DFT results

Compound	System	Functional	Remark	Result
amorphous In-Ga oxide (In:Ga = 1:1)	O atom (bonded to 3 Ga at 1.85 to 1.89 Å), defect-free, quenched sample 8	r2SCAN with semicore states	such values missed their lab check; a learned potential made the glass	¹⁷O quadrupolar coupling constant C_Q 4.51 MHz
InGaZnO4 (amorphous, low density, 5.53 g/cm³)	O atom (bonded to 2 Ga and 1 Zn; 3.31 Å from the defect) at two interstitial H from a split H2 (charge 0; as one H on metal and a hydroxyl; the metals nearest to either H are Zn at 1.7 Å, Zn at 1.7 Å, Zn at 2.3 Å, Ga at 2.4 Å and Ga at 2.6 Å)	DFT (r2SCAN)	such values missed their lab check; a learned potential made the glass	¹⁷O quadrupolar coupling constant C_Q 5.56 MHz; quadrupole asymmetry parameter η 0.56
amorphous 1:4:1 indium-gallium-zinc oxide	O atom (bonded to 3 Ga; 2.63 Å from the defect) at an O vacancy holding one H (charge -1; as H on metal; the missing O was bonded to 2 Ga and 1 Zn; nearest metals Zn at 1.6 Å, Ga at 1.7 Å, Ga at 1.9 Å, Ga at 3.2 Å and Ga at 3.2 Å)	LAK on r2SCAN geometries	such values missed their lab check; a learned potential made the glass; metals trap two of the electrons, and in HSE06 such forms are almost never as stable as charge +1	¹⁷O quadrupolar coupling constant C_Q 5.75 MHz
indium gallium oxide (amorphous, 2 In per 1 Ga)	O atom (bonded to 3 In and 1 Ga at 1.83 to 2.26 Å) (the higher in coupling of 2 such), no defects, quench #3	LAK on r2SCAN geometries	such values missed their lab check; a learned potential made the glass	¹⁷O quadrupolar coupling constant C_Q -1.37 MHz
gallium zinc oxide (amorphous, 1 Ga per 2 Zn)	O atom (bonded to 1 Ga and 2 Zn; 2.98 Å from the defect) (the lower in coupling of 2 such) at an O vacancy with one H 4.0 Å away (charge -1; as H on metal; the missing O was bonded to 1 Ga and 2 Zn; the metals nearest to the vacant site are Zn at 1.4 Å, Zn at 1.7 Å, Ga at 2.1 Å, Ga at 3.1 Å and Zn at 3.2 Å)	HSE06 on r2SCAN geometries	such values missed their lab check; a learned potential made the glass; metals trap two of the electrons, and in HSE06 such forms are almost never as stable as charge +1	¹⁷O quadrupolar coupling constant C_Q -3.84 MHz
indium gallium oxide (amorphous, 1 In per 5 Ga)	O atom (bonded to 3 Ga; 2.49 Å from the defect) at interstitial H (charge -1; as a hydroxyl; nearest metals Ga at 2.3 Å, Ga at 2.6 Å, In at 2.7 Å, Ga at 2.8 Å and Ga at 3.1 Å)	DFT (r2SCAN)	such values missed their lab check; a learned potential made the glass; metals trap two of the electrons, and in HSE06 such forms are almost never as stable as charge +1; the sign means little, as η is near 1	¹⁷O quadrupolar coupling constant C_Q 5.45 MHz; quadrupole asymmetry parameter η 0.92
gallium zinc oxide (amorphous, 2 Ga per 1 Zn)	O atom (bonded to 2 Ga and 1 Zn; 3.27 Å from the defect) at an O vacancy (charge +2; the missing O was bonded to 2 Ga and 1 Zn; nearest metals Ga at 2.0 Å, Ga at 2.4 Å, Zn at 2.9 Å, Ga at 3.0 Å and Zn at 3.7 Å)	HSE06 on r2SCAN geometries	such values missed their lab check; a learned potential made the glass; includes a lasting rearrangement of the glass	¹⁷O quadrupolar coupling constant C_Q 4.60 MHz
amorphous 3:2:1 indium-gallium-zinc oxide	O atom (bonded to 2 In, 1 Ga and 1 Zn; 3.02 Å from the defect) at interstitial H (charge -1; as H on metal; nearest metals In at 1.9 Å, In at 2.2 Å, In at 2.7 Å, In at 2.8 Å and Ga at 2.9 Å)	LAK on r2SCAN geometries	such values missed their lab check; a learned potential made the glass; usually not the lowest form at this charge	¹⁷O quadrupolar coupling constant C_Q 3.49 MHz
indium gallium oxide (amorphous, 3 In per 1 Ga)	O atom (bonded to 2 In and 1 Ga at 1.83 to 2.20 Å), no defects, quench #6	r2SCAN with semicore states	such values missed their lab check; a learned potential made the glass; the sign means little, as η is near 1	¹⁷O quadrupolar coupling constant C_Q -3.51 MHz
amorphous 1:3:6 indium-gallium-zinc oxide	O atom (bonded to 1 In, 1 Ga and 2 Zn; 3.13 Å from the defect) at an O vacancy holding two H (charge 0; as two H on metals; the missing O was bonded to 1 Ga and 3 Zn; nearest metals Ga at 1.6 Å, Zn at 2.1 Å, Zn at 2.2 Å, Zn at 2.7 Å and Zn at 3.4 Å)	DFT (r2SCAN)	such values missed their lab check; a learned potential made the glass	¹⁷O quadrupolar coupling constant C_Q 3.67 MHz; quadrupole asymmetry parameter η 0.62
amorphous Ga-Zn oxide (Ga:Zn = 5:1)	O atom (bonded to 3 Ga; 2.58 Å from the defect) at an O vacancy (charge +2; the missing O was bonded to 3 Ga; nearest metals Ga at 1.9 Å, Ga at 2.2 Å, Ga at 2.3 Å, Ga at 3.0 Å and Ga at 3.5 Å)	LAK on r2SCAN geometries	such values missed their lab check; a learned potential made the glass	¹⁷O quadrupolar coupling constant C_Q 4.43 MHz
indium zinc oxide (amorphous, 5 In per 1 Zn)	O atom (bonded to 3 In; 3.89 Å from the defect) at an O vacancy holding two H (charge 0; as two H on metals; the missing O was bonded to 3 In; nearest metals In at 2.0 Å, In at 2.3 Å, In at 2.5 Å, Zn at 2.9 Å and In at 3.4 Å)	LAK on r2SCAN geometries	such values missed their lab check; a learned potential made the glass	¹⁷O quadrupolar coupling constant C_Q 4.89 MHz
gallium zinc oxide (amorphous, 1 Ga per 5 Zn)	O atom (bonded to 1 Ga and 3 Zn; 3.53 Å from the defect) at an O vacancy (charge +2; the missing O was bonded to 1 Ga and 2 Zn; nearest metals Ga at 2.4 Å, Zn at 2.7 Å, Zn at 2.7 Å, Zn at 2.7 Å and Zn at 2.8 Å)	DFT (r2SCAN)	such values missed their lab check; a learned potential made the glass	¹⁷O quadrupolar coupling constant C_Q 4.29 MHz; quadrupole asymmetry parameter η 0.74
indium gallium oxide (amorphous, 1 In per 2 Ga)	O atom (bonded to 1 In and 2 Ga; 2.83 Å from the defect) at interstitial H (charge -1; as H on metal; nearest metals Ga at 1.7 Å, In at 2.1 Å, Ga at 2.5 Å, Ga at 3.1 Å and Ga at 3.4 Å)	DFT (r2SCAN)	such values missed their lab check; a learned potential made the glass; usually not the lowest form at this charge	¹⁷O quadrupolar coupling constant C_Q 4.04 MHz; quadrupole asymmetry parameter η 0.48
amorphous 2:1:3 indium-gallium-zinc oxide	O atom (bonded to 1 Ga and 3 Zn; 3.15 Å from the defect) at interstitial H (charge +1; as a hydroxyl; nearest metals In at 2.7 Å, In at 2.8 Å, Zn at 2.8 Å, Zn at 2.8 Å and Ga at 3.1 Å)	DFT (r2SCAN)	such values missed their lab check; a learned potential made the glass; includes a lasting rearrangement of the glass	¹⁷O quadrupolar coupling constant C_Q 3.46 MHz; quadrupole asymmetry parameter η 0.81
amorphous 2:3:1 indium-gallium-zinc oxide	O atom (bonded to 2 In and 1 Ga at 1.82 to 2.17 Å), no defects, quench #3	LAK on r2SCAN geometries	such values missed their lab check; a learned potential made the glass	¹⁷O quadrupolar coupling constant C_Q 4.17 MHz
indium zinc oxide (amorphous, 1 In per 2 Zn)	O atom (bonded to 4 In; 2.95 Å from the defect) at an O vacancy (charge +2; the missing O was bonded to 2 In and 2 Zn; nearest metals Zn at 1.7 Å, In at 2.2 Å, In at 2.3 Å, Zn at 2.9 Å and Zn at 3.2 Å)	HSE06 on r2SCAN geometries	such values missed their lab check; a learned potential made the glass	¹⁷O quadrupolar coupling constant C_Q 1.81 MHz
amorphous In-Ga-Zn oxide (In:Ga:Zn = 5:1:6)	O atom (bonded to 2 In and 2 Zn; 2.99 Å from the defect) at an O vacancy (charge 0; the missing O was bonded to 3 In and 1 Zn; nearest metals Zn at 1.6 Å, In at 2.1 Å, In at 2.3 Å, In at 2.8 Å and In at 2.9 Å)	HSE06 on r2SCAN geometries	such values missed their lab check; a learned potential made the glass	¹⁷O quadrupolar coupling constant C_Q 3.93 MHz
amorphous 10:1:1 indium-gallium-zinc oxide	O atom (bonded to 1 In, 1 Ga and 1 Zn; to 2 In, 1 Ga and 1 Zn without the defect; 2.88 Å from the defect) at an O vacancy holding two H (charge 0; as two H on metals; the missing O was bonded to 2 Ga and 1 Zn; nearest metals Ga at 1.6 Å, Ga at 2.1 Å, Zn at 2.1 Å, Ga at 3.2 Å and In at 3.5 Å)	DFT (r2SCAN)	such values missed their lab check; a learned potential made the glass; includes a lasting rearrangement of the glass	¹⁷O quadrupolar coupling constant C_Q 5.63 MHz; quadrupole asymmetry parameter η 0.78